DFT results

Task: estimate the HSE06+D3 result for (NF3)(CF4) [No. 160].
Answer: volume 17.3 Å³/atom